Formula & Symmetry & System & Functional & Remark & Result \\
\hline
tetragonal BiGe5La8 & I-4 & - & r2SCAN & - & a-axis lattice constant 9.500 Å; cell length c 9.439 Å \\
Ra2Si & Fm-3m & (111) surface, 9.3 Å film & HSE06 & doubtful: the gap is so narrow that the bands may be crossed or inverted & computed band gap E_g 0.1 eV \\
monoclinic Mg3MoN4 & C2/m & neutral Mg vacancy (site 2 of 2), 48-atom supercell, referenced to the pure elements & r2SCAN+D3(BJ)-ATM & doubtful: it includes the strain energy of another functional's geometry & defect formation enthalpy ΔH_f 6.6 eV \\
Co3V & - & (0001)-oriented film, ≈14 Å thick, Co → Ni substitution at the outermost Co sites & r2SCAN & - & density of states within about 0.2 eV of the Fermi energy 0.856 states/eV per atom \\
monoclinic titanium trisulphide (TiS3) & P2_1/m & Co dopant on a Ti site, with 25% cobalt & LDA & - & total magnetic moment per cell 0.999 μ_B; maximum atom-resolved spin moment 0.612 μ_B \\
monoclinic AgCNO & P2_1/m & Re dopant on an Ag site, 1 out of 8 & AK13 & - & computed maximum gap around the Fermi energy 1.856 eV; computed energy separation between the highest filled and lowest empty states 1.856 eV \\
ZrTa2WC4 & R3m & (11-20) surface, 6.3 Å film & optB88-vdW & doubtful: it includes the strain energy of another functional's geometry & surface energy per unit area 3.3 J/m2 \\
CrIr3 & P63/mmc & - & SCAN+rVV10 & - & formation energy from the elements -0.3 eV atom⁻¹ \\
TaMo10 & C2/m & (100) surface, 11.2 Å film & r2SCAN+SOC & - & computed band gap E_g 0.0 eV \\
orthorhombic CoNiSi2Ti2 & Pmc2_1 & - & HSE06 & - & computed band gap E_g 0.0 eV \\
YHf5In8 & P4/mbm & far pair & MS-PBEl & - & density of states within about 0.4 eV of the Fermi energy 0.635 states/eV per atom \\
hexagonal YH3O3 & P63/m & (0001) surface, 8.7 Å film & LDA & - & valence band maximum below the vacuum level 6.0 eV \\